Simulation summary

| Formula | Symmetry | System | Theory | Result | experiment |
|---|---|---|---|---|---|
| InGaAl₄N₆ | Cm, no. 8 | - | DFT (LDA) | calculated widest gap near the Fermi level 2.341 eV; calculated gap between filled and empty levels 2.341 eV | - |
| rhombohedral Bi (0001) | R3̄m, no. 166 | 3.9 Å slab | DFT-PBEsol | surface energy 0.24 J/m² | Bi (phase not stated): mean surface energy 0.55 J/m² (523 K, approximate value) |